First-principles data

compound, system, functional, remark, "root-mean-square matrix element for hole scattering by dopants, multiplied by the cell volume, at wavevector transfer 0.95 Å⁻¹ and 0.27 eV from the band edge [eV Å³]"
2H-WSe2 (P63/mmc) with a substitutional P_Se density of 5.0×10²⁰ cm⁻³ (1.56% of the Se sublattice), "layered bulk, periodic dopants (q = 0), undoped r2SCAN+rVV10 cell, w/o SOC", TASK on r2SCAN+rVV10 geometries, not checked against measurements, 6